DFT results

compound	space group	functional	Rh 4d partial density of states at the Fermi level per eV per Rh atom	Np 6d partial density of states at the Fermi level per eV per Np atom	Np 5f partial density of states at the Fermi level per eV per Np atom	Se 4p partial density of states at the Fermi level per eV per Se atom
Np2RhCs2Se6	P-1, triclinic	r²SCAN+rVV10	0.10	0.065	0.84	0.083